crystal & symmetry & case & theory & remark & total spin magnetic moment of the cell [μB] & maximum local spin moment [μB] \\
\hline
geikielite (MgTiO3) & R-3 & Te substituting for Mg, 1 in 8 & rMS-RPBEl & - & 2 & 0.417 \\
Mg5S4Se & I4/mmm & Au substituting for Mg (next to 2 S and 4 Se), 1 in 25 & PBEsol & doubtful & 0.103 & 0.027 \\
MnAt$_{2}$ & C2/m, #12 & neutral lithium interstitial, calculated in a cell of 36 atoms & PBEsol & doubtful & 0.009 & 4.690 \\
InSbSe3 & - & Pb substituting for In in a sheet, 14.3% Pb & r²SCAN+rVV10 & - & 0.967 & 0.090 \\